Simulation summary

Calculations on Na$_{2}$SnZrTe$_{4}$ (P2/m, #10) with DFT-r2SCAN yield an average nearest-neighbor distance at the 6-coordinate Te site of 3.140 Å. With DFT-r2SCAN, we obtain for Pb$_{2}$MgSnTe$_{4}$ (P2/m, #10) an average nearest-neighbor distance at the 6-coordinate Te site of 3.182 Å. With DFT-HSE06, we obtain for SrCa4CdTe6 (C2/m) an average nearest-neighbor distance at the 6-coordinate Te site of 3.197 Å.